HSE12 run on Y4C2SSe in P-6m2 (remark: doubtful) finished: calculated band gap = 0.79 eV